With r2SCAN, we obtain for KGaSnO4 (#59) an E_f of -1.95 eV/atom.

Calculations on BaZrF6 (Cmme) with r2SCAN yield an E_f of -4.16 eV/atom.

With r²SCAN+U+rVV10, we obtain for SrNiO2 (#63) an E_f of -2.01 eV/atom.

With PBE, we obtain for Zr2MoTc3 (#194) an E_f of -0.26 eV/atom.